Relaxed structures from a DFT study of Bi on Al's site in GaAl7N8 (Cm)

They can include metastable forms and reference structures, such as a clean host or a free molecule. Learned potentials proposed many of the starting structures, and made any amorphous part.

A periodic cell (Al27BiGa4N32), relaxed in HSE06 with forces of up to 0.11 eV/Å left:
64
Lattice="-5.0094 -6.2314 -5.3961 5.0094 -6.2314 5.3961 -5.0098 -6.2314 5.3975" pbc="T T T"
Al -4.997 -7.777 -2.701
N -4.385 -9.348 -1.873
Al -2.509 -9.346 -1.838
N -4.414 -6.219 -1.79
Al -2.498 -6.25 -1.721
Al -2.472 -3.1 -1.711
N -6.856 -9.159 -0.113
Ga -4.934 -9.333 -0.018
N -2.007 -9.304 -0.045
Al -0.122 -9.308 -0.026
Al -5.005 -6.229 0.021
Ga -0.009 -6.243 0.016
Al 0.007 -3.117 0.02
N -1.952 -6.252 0.063
N -1.892 -3.103 0.072
Bi -7.588 -10.959 0.932
N -4.407 -10.948 0.926
Al -2.43 -10.903 0.907
N 0.082 -10.868 0.922
Al -2.53 -7.8 0.915
N 0.62 -7.849 0.912
N -4.402 -7.748 0.94
Al -2.495 -4.675 0.928
N 0.611 -4.652 0.921
N 0.629 -1.57 0.915
N -6.911 -14.001 2.696
Al -5.009 -14.025 2.708
N -1.881 -13.994 2.687
N -1.886 -7.85 2.664
Al -5.008 -7.796 2.71
Al 0.009 -7.819 2.692
N -1.902 -4.679 2.725
Al -0.001 -4.681 2.698
Al -4.908 -10.913 2.763
N -2.001 -10.911 2.765
Al -0.122 -10.906 2.757
N -6.757 -10.906 3.016
Al -2.505 -15.545 3.549
Al -2.466 -6.296 3.541
N 0.613 -6.245 3.547
N -4.418 -15.585 3.613
N -4.372 -12.507 3.595
Al -2.499 -12.485 3.632
N 0.63 -9.372 3.569
N -4.399 -9.317 3.63
Al -2.521 -9.341 3.625
N -4.377 -6.239 3.577
Al 2.489 -6.241 3.561
N -1.743 -6.502 5.237
N -1.895 -12.444 5.419
N -1.944 -9.401 5.411
Ga -0.002 -9.364 5.414
Al 0.106 -6.287 5.368
N 2.965 -6.275 5.362
Ga 4.9 -6.278 5.368
Al -2.495 -13.977 6.302
Al -2.505 -10.922 6.314
N 0.626 -10.943 6.333
Al -2.479 -7.851 6.285
N 0.629 -7.8 6.344
Al 2.497 -7.798 6.325
N -1.899 -14.041 8.1
N -1.886 -10.914 8.101
Al 0.015 -10.914 8.11

A periodic cell (Al27BiGa4N32, charge -1, net moment 1 μB), relaxed in HSE06 with forces of up to 0.13 eV/Å left:
64
Lattice="-5.0094 -6.2314 -5.3961 5.0094 -6.2314 5.3961 -5.0098 -6.2314 5.3975" pbc="T T T"
Al -5.007 -7.784 -2.695
N -4.367 -9.354 -1.891
Al -7.489 -9.315 -1.819
Al -2.5 -9.336 -1.843
N -4.436 -6.233 -1.766
Al -2.506 -6.231 -1.787
Al -2.456 -3.097 -1.743
N -6.782 -9.089 -0.153
N -2.002 -9.26 -0.066
Ga -4.921 -9.337 -0.013
Al -0.112 -9.31 -0.032
Al -5.017 -6.24 0.033
N -1.954 -6.235 0.027
Ga -0.011 -6.246 0.001
Al 0.002 -3.126 0.01
N -1.897 -3.109 0.05
N -4.328 -10.938 0.918
Al -2.306 -10.891 0.906
N -0.145 -10.881 0.923
N 0.629 -7.851 0.905
Al -2.521 -7.777 0.902
Al -2.497 -4.674 0.91
N 0.613 -4.655 0.911
N 0.609 -1.595 0.912
Bi -7.721 -11.085 0.993
N -4.38 -7.734 0.957
N -6.887 -14.012 2.699
Al -4.997 -14.028 2.704
N -1.889 -13.989 2.667
Al -4.871 -10.901 2.73
Al -4.997 -7.788 2.711
N -1.876 -7.835 2.661
Al 0.018 -7.819 2.682
N -1.894 -4.671 2.701
Al 0.005 -4.676 2.687
N -2.017 -10.901 2.817
Al -0.14 -10.926 2.772
N -6.714 -10.88 2.987
Al -2.445 -6.271 3.544
N 0.62 -6.242 3.529
Al 2.492 -6.239 3.542
N -4.401 -15.585 3.611
N -4.368 -12.505 3.585
Al -2.497 -12.491 3.644
N 0.637 -9.38 3.557
N -4.39 -9.304 3.63
Al -2.519 -9.321 3.638
N -4.362 -6.231 3.585
N -1.703 -6.474 5.224
N 2.947 -6.302 5.333
N -1.904 -12.423 5.435
N -1.949 -9.362 5.427
Ga -0.008 -9.355 5.408
Al 0.141 -6.254 5.368
Ga 4.881 -6.305 5.367
Al -2.473 -14.001 6.285
Al -2.502 -10.9 6.313
N 0.623 -10.938 6.33
Al -2.487 -7.788 6.303
N 0.63 -7.796 6.335
Al 2.493 -7.806 6.311
N -1.887 -14.029 8.093
N -1.874 -10.908 8.1
Al 0.026 -10.908 8.113

A periodic cell (Al27BiGa4N32, charge -2), relaxed in HSE06 with forces of up to 0.23 eV/Å left:
64
Lattice="-5.0094 -6.2314 -5.3961 5.0094 -6.2314 5.3961 -5.0098 -6.2314 5.3975" pbc="T T T"
Al -5.029 -7.812 -2.682
N -4.337 -9.378 -1.908
Al -7.472 -9.304 -1.828
Al -2.481 -9.344 -1.842
Al -2.524 -6.234 -1.844
Al -2.448 -3.103 -1.76
N -4.469 -6.266 -1.742
N -6.675 -8.893 -0.283
N -1.983 -9.261 -0.068
Ga -4.913 -9.329 -0.025
Al -0.078 -9.336 -0.027
Al -5.037 -6.268 0.045
N -1.953 -6.241 0.001
N -1.905 -3.115 0.038
Al -0.006 -3.142 0.002
N -4.312 -10.935 0.909
Al -2.286 -10.898 0.904
N -0.201 -10.906 0.922
N 0.633 -7.854 0.895
Al -2.506 -7.776 0.892
Al -2.502 -4.686 0.889
N 0.603 -4.669 0.9
N 0.581 -1.626 0.913
N -4.353 -7.737 0.976
Bi -7.775 -11.154 1.059
N -1.903 -13.977 2.614
N -6.86 -14.038 2.707
Al -4.983 -14.035 2.698
Al -4.853 -10.905 2.723
Al -4.984 -7.794 2.71
N -1.861 -7.835 2.656
Al 0.028 -7.834 2.671
N -1.889 -4.67 2.681
Al 0.009 -4.683 2.677
Al -0.138 -10.956 2.773
N -2.017 -10.9 2.83
N -6.671 -10.876 3.036
Al -2.436 -6.264 3.538
N 0.629 -6.253 3.511
Al 2.499 -6.244 3.525
N -4.388 -15.595 3.603
N -4.352 -12.515 3.579
N 0.64 -9.397 3.551
N -4.377 -9.305 3.63
Al -2.509 -9.314 3.647
N -4.355 -6.237 3.591
Al -2.483 -12.503 3.651
N -1.682 -6.48 5.194
N 2.948 -6.308 5.309
Ga -5.023 -12.488 5.379
Ga -0.017 -9.36 5.405
N -1.954 -9.332 5.439
Ga 4.883 -6.329 5.375
Al 0.144 -6.247 5.358
N -1.917 -12.382 5.452
Al -2.461 -14.009 6.26
Al -2.512 -10.873 6.316
N 0.618 -10.944 6.323
N 0.625 -7.8 6.318
Al 2.484 -7.805 6.281
Al -2.509 -7.732 6.324
N -1.876 -14.033 8.08
N -1.861 -10.914 8.095
Al 0.036 -10.917 8.109

A periodic cell (Al27BiGa4N32, charge -3, net moment 1 μB), relaxed in HSE06 with forces of up to 0.15 eV/Å left:
64
Lattice="-5.0094 -6.2314 -5.3961 5.0094 -6.2314 5.3961 -5.0098 -6.2314 5.3975" pbc="T T T"
Al -5.033 -7.815 -2.679
N -4.331 -9.382 -1.919
Al -2.479 -9.332 -1.855
Al -2.523 -6.207 -1.861
Al -7.479 -9.328 -1.814
Al -2.459 -3.146 -1.812
N -4.472 -6.274 -1.735
N -6.647 -8.889 -0.294
N -1.996 -9.246 -0.081
Ga -4.892 -9.343 -0.023
Al -0.093 -9.323 -0.031
Al -5.049 -6.279 0.049
N -1.968 -6.242 0.002
Ga -0.028 -6.248 -0.026
N -1.915 -3.117 0.016
Al -0.018 -3.143 -0.015
N -4.283 -10.945 0.913
Al -2.275 -10.898 0.906
N -0.273 -10.888 0.918
Al -2.506 -7.772 0.896
N 0.614 -7.843 0.899
Al -2.503 -4.681 0.879
N 0.599 -4.663 0.893
N 0.579 -1.634 0.916
Bi -7.902 -11.045 1.034
N -4.35 -7.741 0.976
N -1.901 -13.994 2.617
N -6.871 -14.017 2.696
Al -4.987 -14.027 2.697
Al -4.83 -10.914 2.731
Al -4.984 -7.804 2.708
N -1.871 -7.824 2.654
Al 0.014 -7.817 2.688
N -1.889 -4.675 2.672
Al 0.008 -4.686 2.671
N -2.007 -10.905 2.849
Al -0.108 -10.945 2.771
N -6.606 -10.907 3.076
Al 2.511 -6.25 3.524
N 0.649 -6.239 3.505
N -4.401 -15.589 3.597
N -4.324 -12.531 3.585
N 0.616 -9.374 3.58
N -4.354 -9.297 3.629
N -4.367 -6.243 3.567
Al -2.438 -6.248 3.583
Al -2.461 -12.516 3.661
Al -2.491 -9.309 3.654
N -1.628 -6.533 5.184
N 2.952 -6.318 5.305
Ga -0.033 -9.34 5.42
Al 0.152 -6.259 5.36
Ga 4.909 -6.317 5.371
N -1.927 -12.404 5.472
N -1.97 -9.343 5.458
Al -2.473 -14.052 6.275
Al -2.517 -10.886 6.319
N 0.614 -10.948 6.319
N 0.65 -7.8 6.34
Al 2.5 -7.815 6.277
Al -2.506 -7.703 6.309
N -1.871 -14.04 8.084
N -1.86 -10.91 8.096
Al 0.034 -10.916 8.104

A periodic cell (Al27BiGa4N32, charge -4), relaxed in HSE06 with forces of up to 0.16 eV/Å left:
64
Lattice="-5.0094 -6.2314 -5.3961 5.0094 -6.2314 5.3961 -5.0098 -6.2314 5.3975" pbc="T T T"
Al -5.039 -7.828 -2.688
Al -2.443 -3.202 -1.92
N -4.357 -9.372 -1.842
Al -2.487 -9.341 -1.757
N -4.422 -6.281 -1.757
Al -2.495 -6.281 -1.746
N -1.914 -3.136 -0.06
Al -4.928 -12.46 0.034
Ga -4.976 -9.451 0.048
Al -0.011 -9.363 0.015
N -1.93 -9.292 0.001
Ga -0.025 -6.238 0.005
Al -0.022 -3.117 -0.004
Ga -0.023 -0.058 -0.019
Al -5.051 -6.287 0.051
N -1.964 -6.296 0.064
Bi -7.323 -10.361 0.539
Al -2.493 -4.691 0.847
N 0.579 -4.627 0.934
N 0.646 -1.608 0.923
N -4.124 -11.052 1.007
Al -2.196 -10.979 0.99
N -0.102 -10.943 0.973
N -4.381 -7.796 0.956
Al -2.513 -7.824 0.959
N 0.584 -7.801 0.955
N -1.863 -13.995 2.412
N -1.889 -4.681 2.615
N -6.903 -14.042 2.728
Al -5.001 -14.024 2.694
Al -4.87 -10.991 2.743
Al -4.991 -7.814 2.71
N -1.894 -7.835 2.73
Al -0.007 -7.82 2.726
Al -0.017 -4.669 2.718
Al -0.08 -10.956 2.785
N -1.945 -10.982 2.927
N -6.69 -11.048 3.038
Al -2.52 -15.51 3.429
N -4.454 -15.587 3.555
N -4.307 -12.573 3.636
N 0.637 -9.385 3.564
N -4.387 -9.343 3.626
N -4.358 -6.245 3.557
Al -2.452 -6.205 3.65
N 0.603 -6.235 3.568
Al 2.493 -6.221 3.563
Al -2.504 -9.382 3.666
Al -2.405 -12.715 3.775
N -1.875 -14.498 4.779
N -1.743 -6.502 5.327
N 3.043 -6.305 5.283
Ga -0.01 -9.376 5.401
N -1.943 -9.338 5.453
N -1.883 -12.228 5.58
Al 2.481 -7.807 6.154
Al -2.516 -13.856 6.329
N 0.635 -10.958 6.317
Al -2.477 -7.79 6.328
N 0.622 -7.818 6.311
Al -2.542 -10.794 6.385
N -1.872 -13.988 8.114
N -1.887 -10.878 8.146
Al 0.016 -10.924 8.096

A periodic cell (Al27BiGa4N32, charge -2, net moment 2 μB), relaxed in HSE06 with forces of up to 0.10 eV/Å left:
64
Lattice="-5.0094 -6.2314 -5.3961 5.0094 -6.2314 5.3961 -5.0098 -6.2314 5.3975" pbc="T T T"
Al -5 -7.79 -2.704
N -4.354 -9.361 -1.909
Al -2.493 -9.335 -1.859
Al -7.487 -9.339 -1.819
N -4.429 -6.238 -1.775
Al -2.488 -6.221 -1.802
Al -2.458 -3.141 -1.796
N -6.733 -9.077 -0.183
N -2.013 -9.249 -0.081
Ga -4.888 -9.353 -0.021
Al -0.126 -9.304 -0.039
Al -5.015 -6.249 0.027
N -1.957 -6.242 0.024
Ga -0.016 -6.242 -0.014
N -1.897 -3.114 0.028
Bi -7.861 -10.93 0.936
N -4.292 -10.946 0.915
Al -2.283 -10.902 0.905
N -0.245 -10.882 0.916
Al -2.518 -7.775 0.904
N 0.614 -7.843 0.899
N -4.373 -7.74 0.947
Al -2.493 -4.675 0.893
N 0.615 -4.656 0.897
N 0.616 -1.597 0.903
N -6.886 -14.009 2.688
Al -4.993 -14.025 2.697
N -1.877 -14.004 2.66
Al -4.855 -10.917 2.727
Al -4.992 -7.8 2.698
N -1.879 -7.827 2.66
Al 0.011 -7.812 2.689
N -1.886 -4.677 2.682
Al 0.01 -4.682 2.675
N -2.008 -10.908 2.838
Al -0.12 -10.915 2.767
N -6.651 -10.919 3.033
Al 2.504 -6.252 3.537
N 0.638 -6.236 3.517
N -4.408 -15.585 3.599
N -4.339 -12.526 3.586
Al -2.477 -12.505 3.647
N 0.621 -9.366 3.577
N -4.37 -9.303 3.62
Al -2.503 -9.318 3.642
Al -2.443 -6.254 3.587
N -4.369 -6.243 3.557
N -1.651 -6.52 5.216
N 2.955 -6.321 5.321
N -1.901 -12.445 5.445
Al -5.01 -9.361 5.387
N -1.955 -9.373 5.44
Ga -0.015 -9.341 5.415
Al 0.147 -6.263 5.369
Ga 4.904 -6.301 5.35
Al -2.477 -14.042 6.29
Al -2.502 -10.914 6.309
N 0.624 -10.941 6.319
Al -2.473 -7.765 6.287
N 0.653 -7.802 6.347
Al 2.508 -7.818 6.3
N -1.877 -14.039 8.088
N -1.868 -10.913 8.094
Al 0.03 -10.914 8.102

A periodic cell (Al27BiGa4N32, charge +2), relaxed in DD-RSH-CAM with forces of up to 0.14 eV/Å left:
64
Lattice="-5.0094 -6.2314 -5.3961 5.0094 -6.2314 5.3961 -5.0098 -6.2314 5.3975" pbc="T T T"
Al -5.004 -7.783 -2.702
N -4.375 -9.341 -1.861
Al -2.488 -9.356 -1.822
N -4.417 -6.223 -1.798
Al -2.528 -6.29 -1.726
N -6.898 -9.208 -0.082
Ga -4.907 -9.306 -0.029
N -1.946 -9.346 -0.005
Al -0.066 -9.29 -0.034
Al -5 -6.218 0.018
N -1.944 -6.237 0.031
Ga 0.003 -6.226 0.009
N -1.893 -3.107 0.034
Al 0.012 -3.12 0.015
Bi -7.503 -10.903 0.914
N -4.454 -10.933 0.92
Al -2.524 -10.901 0.904
N 0.441 -10.876 0.92
Al -2.503 -7.791 0.918
N 0.62 -7.834 0.915
N -4.387 -7.743 0.93
Al -2.498 -4.67 0.914
N 0.617 -4.643 0.922
N 0.618 -1.574 0.917
N -6.909 -14.006 2.699
Al -5.005 -14.012 2.699
N -1.888 -14.005 2.693
Al -4.907 -10.906 2.749
N -1.941 -10.9 2.701
Al -5.005 -7.791 2.7
N -1.886 -7.812 2.693
Al 0.009 -7.8 2.694
N -1.898 -4.668 2.718
Al 0.009 -4.671 2.695
Al -0.069 -10.902 2.769
N -6.846 -10.908 2.874
Al -2.527 -15.549 3.512
Al -2.5 -6.259 3.512
N -4.419 -15.577 3.602
N -4.376 -12.478 3.574
Al -2.49 -12.468 3.605
N 0.628 -9.356 3.559
N -4.409 -9.331 3.612
Al -2.515 -9.34 3.603
N -4.385 -6.23 3.565
N 0.601 -6.237 3.574
Al 2.494 -6.221 3.572
Al 2.508 -9.287 3.672
N -1.843 -6.367 5.32
N -1.893 -12.444 5.397
N -1.945 -9.366 5.391
Ga 0.002 -9.358 5.409
Al 0.104 -6.269 5.373
Ga 4.932 -6.294 5.353
N 3.009 -6.23 5.387
Al -2.513 -13.934 6.318
Al -2.501 -10.907 6.301
N 0.625 -10.934 6.325
Al -2.513 -7.871 6.319
N 0.622 -7.774 6.325
Al 2.504 -7.79 6.313
N -1.899 -14.025 8.096
N -1.892 -10.909 8.092
Al 0.002 -10.907 8.093

A periodic cell (Al27BiGa4N32, charge +1, net moment 1 μB), relaxed in DD-RSH-CAM:
64
Lattice="-5.0094 -6.2314 -5.3961 5.0094 -6.2314 5.3961 -5.0098 -6.2314 5.3975" pbc="T T T"
Al -4.998 -7.777 -2.705
N -4.374 -9.34 -1.87
Al -2.493 -9.348 -1.829
N -4.416 -6.218 -1.796
Al -2.514 -6.268 -1.722
N -6.879 -9.152 -0.116
Ga -4.93 -9.307 -0.031
N -1.967 -9.335 -0.02
Al -0.083 -9.298 -0.031
N -1.947 -6.245 0.047
Ga -0.001 -6.23 0.009
Al 0.011 -3.112 0.015
N -1.891 -3.096 0.053
Bi -7.515 -10.923 0.921
N -4.447 -10.937 0.921
Al -2.513 -10.899 0.902
N 0.322 -10.866 0.918
Al -2.512 -7.796 0.914
N 0.621 -7.835 0.911
N -4.39 -7.741 0.932
Al -2.494 -4.668 0.918
N 0.614 -4.642 0.92
N 0.624 -1.569 0.914
N -6.908 -14 2.696
Al -5.005 -14.011 2.7
N -1.882 -13.992 2.683
N -1.961 -10.9 2.714
Al -5.004 -7.79 2.701
N -1.884 -7.828 2.674
Al 0.011 -7.804 2.689
N -1.898 -4.668 2.719
Al 0.007 -4.671 2.694
Al -4.916 -10.905 2.76
Al -0.084 -10.899 2.755
N -6.803 -10.902 2.974
Al -2.516 -15.538 3.524
Al -2.486 -6.275 3.519
N -4.419 -15.575 3.601
N -4.368 -12.485 3.58
Al -2.489 -12.469 3.611
N 0.629 -9.357 3.561
N -4.4 -9.321 3.617
Al -2.513 -9.339 3.607
N -4.382 -6.231 3.564
N 0.61 -6.237 3.56
Al 2.495 -6.224 3.566
Al 2.521 -9.301 3.68
N -1.797 -6.452 5.262
N -1.892 -12.433 5.403
Al 0.009 -12.45 5.414
N -1.944 -9.382 5.396
Ga 0.002 -9.357 5.409
Al 0.096 -6.278 5.365
Ga 4.926 -6.277 5.36
N 2.993 -6.236 5.376
Al -2.503 -13.945 6.304
Al -2.502 -10.909 6.305
N 0.629 -10.934 6.326
Al -2.498 -7.862 6.299
N 0.628 -7.779 6.33
Al 2.503 -7.784 6.316
N -1.897 -14.026 8.096
N -1.887 -10.907 8.093
Al 0.01 -10.906 8.097

A periodic cell (Al27BiGa4N32), relaxed in DD-RSH-CAM with forces of up to 0.14 eV/Å left:
64
Lattice="-5.0094 -6.2314 -5.3961 5.0094 -6.2314 5.3961 -5.0098 -6.2314 5.3975" pbc="T T T"
Al -4.997 -7.777 -2.702
N -4.384 -9.348 -1.875
Al -2.509 -9.345 -1.838
N -4.415 -6.218 -1.79
Al -2.498 -6.249 -1.721
Al -2.471 -3.101 -1.712
N -6.857 -9.163 -0.11
Ga -4.93 -9.33 -0.019
N -2.01 -9.303 -0.045
Al -0.125 -9.309 -0.024
Al -5.005 -6.229 0.022
Ga -0.008 -6.242 0.015
Al 0.007 -3.117 0.021
N -1.954 -6.251 0.062
N -1.894 -3.103 0.071
Bi -7.585 -10.96 0.933
N -4.409 -10.95 0.927
Al -2.43 -10.903 0.907
N 0.078 -10.865 0.922
N 0.62 -7.85 0.912
Al -2.531 -7.798 0.915
N -4.401 -7.745 0.942
Al -2.496 -4.676 0.93
N 0.612 -4.651 0.922
N 0.629 -1.571 0.915
N -6.91 -14.001 2.695
Al -5.008 -14.024 2.708
N -1.882 -13.995 2.687
N -1.887 -7.85 2.663
Al -5.006 -7.795 2.71
Al 0.009 -7.82 2.691
N -1.9 -4.68 2.726
Al 0.001 -4.68 2.697
Al -4.908 -10.913 2.765
N -2.001 -10.911 2.766
Al -0.123 -10.905 2.754
N -6.756 -10.906 3.014
Al -2.464 -6.297 3.542
N 0.614 -6.246 3.546
N -4.419 -15.585 3.614
Al -2.505 -15.545 3.552
N -4.371 -12.506 3.593
Al -2.5 -12.485 3.63
N 0.63 -9.372 3.568
N -4.399 -9.317 3.63
Al -2.522 -9.342 3.624
N -4.376 -6.239 3.576
Al 2.489 -6.242 3.562
N -1.741 -6.502 5.238
N -1.897 -12.445 5.419
N -1.946 -9.401 5.411
Ga -0.001 -9.364 5.414
Al 0.107 -6.29 5.367
N 2.963 -6.276 5.362
Ga 4.899 -6.276 5.37
Al -2.495 -13.978 6.301
Al -2.504 -10.921 6.313
N 0.626 -10.944 6.335
Al -2.479 -7.852 6.284
N 0.631 -7.799 6.345
Al 2.497 -7.798 6.325
N -1.898 -14.041 8.1
N -1.886 -10.914 8.101
Al 0.015 -10.914 8.11

A periodic cell (Al27BiGa4N32, charge -1, net moment 1 μB), relaxed in DD-RSH-CAM with forces of up to 0.13 eV/Å left:
64
Lattice="-5.0094 -6.2314 -5.3961 5.0094 -6.2314 5.3961 -5.0098 -6.2314 5.3975" pbc="T T T"
Al -5.007 -7.784 -2.697
N -4.366 -9.353 -1.893
Al -2.5 -9.335 -1.843
N -4.438 -6.232 -1.766
Al -2.507 -6.233 -1.783
Al -2.454 -3.099 -1.743
N -6.784 -9.084 -0.156
N -2.005 -9.258 -0.066
Ga -4.92 -9.334 -0.015
Al -0.116 -9.31 -0.03
N -1.956 -6.235 0.028
Ga -0.009 -6.245 0.001
N -1.899 -3.11 0.049
Al 0.002 -3.126 0.011
N -4.331 -10.94 0.919
Al -2.304 -10.892 0.905
N -0.15 -10.876 0.923
N 0.627 -7.852 0.905
Al -2.522 -7.776 0.903
Al -2.498 -4.675 0.912
N 0.614 -4.653 0.911
N 0.608 -1.596 0.912
Bi -7.71 -11.088 0.997
N -4.38 -7.732 0.958
N -6.886 -14.012 2.698
Al -4.996 -14.027 2.703
N -1.889 -13.989 2.664
Al -4.872 -10.902 2.732
Al -4.995 -7.787 2.711
N -1.876 -7.835 2.663
Al 0.018 -7.82 2.681
N -1.892 -4.671 2.702
Al 0.007 -4.676 2.686
N -2.015 -10.902 2.817
Al -0.142 -10.925 2.768
N -6.713 -10.884 2.989
Al -2.443 -6.272 3.546
N 0.621 -6.243 3.528
Al 2.491 -6.241 3.543
N -4.403 -15.584 3.611
Al -2.48 -15.544 3.576
N -4.366 -12.506 3.583
Al -2.497 -12.489 3.642
N 0.638 -9.38 3.555
N -4.39 -9.304 3.63
Al -2.52 -9.323 3.638
N -4.361 -6.231 3.585
N -1.701 -6.475 5.227
N 2.947 -6.303 5.333
Al -0.008 -12.471 5.43
N -1.905 -12.422 5.435
N -1.95 -9.363 5.426
Ga -0.006 -9.356 5.409
Al 0.142 -6.257 5.367
Ga 4.881 -6.301 5.37
Al -2.474 -14 6.283
Al -2.502 -10.9 6.313
N 0.623 -10.94 6.333
Al -2.488 -7.791 6.302
N 0.632 -7.795 6.336
Al 2.493 -7.806 6.309
N -1.886 -14.03 8.092
N -1.875 -10.909 8.1
Al 0.025 -10.908 8.114

A periodic cell (Al27BiGa4N32, charge -2), relaxed in DD-RSH-CAM with forces of up to 0.41 eV/Å left:
64
Lattice="-5.0094 -6.2314 -5.3961 5.0094 -6.2314 5.3961 -5.0098 -6.2314 5.3975" pbc="T T T"
Al -5.031 -7.81 -2.683
N -4.335 -9.376 -1.912
Al -7.472 -9.302 -1.827
Al -2.48 -9.342 -1.843
Al -2.525 -6.234 -1.837
Al -2.446 -3.108 -1.763
N -4.47 -6.266 -1.74
N -6.679 -8.887 -0.287
N -1.986 -9.259 -0.069
Ga -4.911 -9.326 -0.026
Al -0.083 -9.335 -0.028
N -1.956 -6.242 0.004
N -1.908 -3.116 0.034
Al -0.008 -3.14 0.003
N -4.314 -10.939 0.911
Al -2.281 -10.896 0.903
N -0.201 -10.897 0.923
N 0.633 -7.857 0.896
Al -2.506 -7.776 0.895
Al -2.501 -4.686 0.89
N 0.605 -4.664 0.901
N 0.582 -1.63 0.914
N -4.351 -7.734 0.978
Bi -7.768 -11.175 1.07
N -1.905 -13.978 2.61
N -6.862 -14.035 2.706
Al -4.984 -14.035 2.696
Al -4.855 -10.905 2.724
Al -4.983 -7.793 2.712
N -1.863 -7.835 2.658
Al 0.028 -7.833 2.671
N -1.887 -4.67 2.682
Al 0.011 -4.682 2.676
Al -0.139 -10.957 2.769
N -2.014 -10.901 2.829
N -6.675 -10.882 3.029
N 0.641 -9.397 3.545
Al -2.434 -6.264 3.542
N 0.63 -6.252 3.513
Al 2.498 -6.245 3.525
N -4.39 -15.594 3.602
N -4.35 -12.515 3.575
Al -2.481 -12.503 3.649
N -4.377 -9.306 3.63
Al -2.51 -9.317 3.646
N -4.354 -6.236 3.589
N -1.685 -6.476 5.201
N 2.946 -6.308 5.307
Ga -5.022 -12.487 5.38
Al -0.032 -12.5 5.441
Ga -0.015 -9.361 5.404
N -1.957 -9.334 5.438
Ga 4.884 -6.323 5.378
Al 0.142 -6.249 5.357
N -1.921 -12.381 5.452
Al -2.459 -14.007 6.258
Al -2.51 -10.873 6.315
N 0.62 -10.948 6.325
N 0.628 -7.796 6.319
Al 2.485 -7.805 6.278
Al -2.508 -7.737 6.322
N -1.875 -14.035 8.08
N -1.862 -10.914 8.096
Al 0.037 -10.916 8.109

A periodic cell (Al27BiGa4N32, charge -3, net moment 1 μB), relaxed in DD-RSH-CAM with forces of up to 0.17 eV/Å left:
64
Lattice="-5.0094 -6.2314 -5.3961 5.0094 -6.2314 5.3961 -5.0098 -6.2314 5.3975" pbc="T T T"
Al -5.033 -7.814 -2.681
N -4.33 -9.38 -1.921
Al -2.479 -9.332 -1.855
Al -2.521 -6.21 -1.856
Al -7.477 -9.325 -1.814
Al -2.456 -3.147 -1.81
N -4.473 -6.272 -1.735
N -6.649 -8.883 -0.297
N -1.999 -9.245 -0.082
Ga -4.891 -9.337 -0.026
Al -0.098 -9.323 -0.03
N -1.968 -6.243 0.006
Ga -0.025 -6.247 -0.026
N -1.915 -3.117 0.018
Al -0.018 -3.143 -0.013
N -4.287 -10.945 0.913
Al -2.274 -10.899 0.904
N -0.275 -10.883 0.919
Al -2.508 -7.771 0.897
N 0.614 -7.845 0.899
Al -2.503 -4.681 0.882
N 0.6 -4.661 0.894
N 0.579 -1.635 0.914
Bi -7.898 -11.052 1.036
N -4.349 -7.737 0.977
N -1.9 -13.992 2.615
N -6.87 -14.019 2.696
Al -4.985 -14.027 2.696
Al -4.835 -10.915 2.732
Al -4.983 -7.803 2.707
N -1.872 -7.825 2.654
Al 0.014 -7.818 2.686
N -1.886 -4.674 2.674
Al 0.011 -4.685 2.671
N -2.007 -10.905 2.848
Al -0.112 -10.943 2.768
N -6.608 -10.91 3.081
Al 2.51 -6.252 3.526
N 0.649 -6.24 3.505
N -4.402 -15.589 3.597
N -4.324 -12.531 3.583
N 0.617 -9.374 3.577
N -4.355 -9.298 3.629
N -4.366 -6.243 3.566
Al -2.436 -6.249 3.585
Al -2.462 -12.514 3.658
Al -2.494 -9.312 3.653
N -1.628 -6.54 5.185
N 2.951 -6.319 5.305
Al -0.039 -12.509 5.445
Ga -0.03 -9.34 5.42
Al 0.15 -6.261 5.36
Ga 4.908 -6.314 5.372
N -1.927 -12.402 5.469
N -1.97 -9.347 5.455
Al -2.471 -14.049 6.272
Al -2.516 -10.887 6.317
N 0.615 -10.949 6.321
N 0.651 -7.798 6.341
Al 2.5 -7.815 6.277
Al -2.505 -7.71 6.307
N -1.87 -14.04 8.083
N -1.861 -10.911 8.096
Al 0.034 -10.916 8.105

A periodic cell (Al27BiGa4N32, charge -4), relaxed in DD-RSH-CAM with forces of up to 0.35 eV/Å left:
64
Lattice="-5.0094 -6.2314 -5.3961 5.0094 -6.2314 5.3961 -5.0098 -6.2314 5.3975" pbc="T T T"
Al -5.036 -7.825 -2.691
Al -2.441 -3.204 -1.914
N -4.356 -9.37 -1.846
Al -2.486 -9.341 -1.764
N -4.423 -6.278 -1.757
Al -2.493 -6.28 -1.743
N -1.915 -3.133 -0.056
Al -4.929 -12.46 0.031
Ga -4.966 -9.444 0.045
Al -0.019 -9.363 0.015
N -1.937 -9.288 -0.005
Ga -0.026 -6.239 0.007
Al -0.023 -3.117 -0.003
Ga -0.026 -0.051 -0.017
Al -5.051 -6.285 0.051
N -1.968 -6.296 0.066
Bi -7.297 -10.362 0.521
Al -2.492 -4.69 0.848
N 0.582 -4.623 0.936
N 0.648 -1.608 0.923
N -4.124 -11.048 1.004
Al -2.197 -10.977 0.989
N -0.12 -10.933 0.975
N -4.38 -7.792 0.957
Al -2.511 -7.823 0.959
N 0.585 -7.805 0.959
N -1.86 -13.996 2.417
N -1.89 -4.681 2.613
N -6.903 -14.04 2.725
Al -5.001 -14.026 2.696
Al -4.871 -10.988 2.743
Al -4.994 -7.816 2.71
N -1.896 -7.836 2.729
Al -0.009 -7.819 2.726
Al -0.019 -4.67 2.718
Al -0.085 -10.953 2.783
N -1.947 -10.981 2.927
N -6.688 -11.048 3.048
Al -2.518 -15.509 3.428
N -4.453 -15.588 3.555
N -4.307 -12.574 3.632
N 0.636 -9.383 3.564
N -4.386 -9.341 3.629
N -4.359 -6.247 3.554
N 0.605 -6.234 3.567
Al 2.493 -6.225 3.564
Al -2.504 -9.382 3.667
Al -2.451 -6.206 3.65
Al -2.407 -12.717 3.776
N -1.889 -14.51 4.785
N -1.741 -6.511 5.322
N 3.037 -6.308 5.283
Ga -0.008 -9.373 5.404
N -1.946 -9.345 5.455
N -1.883 -12.235 5.579
Al 2.485 -7.806 6.16
Al -2.515 -13.859 6.327
N 0.637 -10.961 6.319
Al -2.473 -7.794 6.324
N 0.627 -7.81 6.316
Al -2.538 -10.803 6.383
N -1.875 -13.991 8.113
N -1.887 -10.88 8.146
Al 0.016 -10.924 8.097
